Computed values

orthorhombic Hf<sub>3</sub>Zr<sub>2</sub>TiSn<sub>2</sub> (Fmmm) by hybrid DFT (HSE06) => formation energy from the elements -0.29 eV atom⁻¹
orthorhombic ZrNb<sub>2</sub>Mo (Cmmm) by DFT (r2SCAN) => volume 18.5 Å3/atom
rhombohedral Al<sub>2</sub>PSb (R3m), at 3 gigapascals by DFT-PBEsol => volume 23.6 Å3/atom
rhombohedral CdAlSbTe (R3m) by optB86b-vdW => volume 32.2 Å3/atom
monoclinic NiC<sub>2</sub>N<sub>2</sub>SeS (Cm) by rVV10 => calculated E<sub>g</sub> 0.36 eV
PtIn2 (Fm-3m), +1.5% uniaxial strain along [110] by WC => wavenumber of the lowest-lying optical phonon at the Brillouin zone centre (negative if imaginary) 129.8 cm^-1
rhombohedral PdPbF<sub>6</sub> (R-3), biaxial ε<sub>∥</sub> = +1%, (0001) plane by hybrid DFT (HSE06) (remark: doubtful: it relaxed to a cell whose proportions differ from the given one's by over 8%) => calculated direct gap E<sub>g</sub>,dir 3.631 eV, E(ε) − E(0) 0.072 meV atom⁻¹, average in-plane stress (σ<sub>xx</sub> + σ<sub>yy</sub>)/2 (tensile > 0) 0.074 GPa
cubic Mg<sub>2</sub>NiPd (Fm-3m) by DFT (r2SCAN) => N(E) within ~0.2 eV of E<sub>F</sub> 0.507 states/eV per atom, Fermi-surface average of v<sub>F</sub> 5.819 10⁵ m/s
tetragonal HfCuSi<sub>2</sub> (P4/nmm) by hybrid DFT (HSE06) => calculated E<sub>g</sub> 0.00 eV
orthorhombic Al<sub>5</sub>N<sub>2</sub>P<sub>2</sub>As (Imm2) by EV93 => conduction-band effective mass 0.43 m₀
tetragonal W<sub>2</sub>Al (I4/mcm) by DFT (r2SCAN) => unit cell dimension a 6.062 Å, unit-cell parameter c 4.984 Å, theoretical density 14.31 g cm⁻³, average nearest-neighbor distance ⟨d<sub>NN</sub>⟩ 2.569 Å, mean bond length at the Al site for 10-fold coordination 2.584 Å
hexagonal barium disilicide (P6/mmm), under uniaxial strain of -1% in the [11-20] direction by DFT (LDA) => N(E) within ~0.2 eV of E<sub>F</sub> 0.561 states/eV per atom, Fermi-surface average of v<sub>F</sub> 5.465 10⁵ m/s, E(ε) − E(0) 0.153 meV atom⁻¹, tension-positive uniaxial stress -0.364 GPa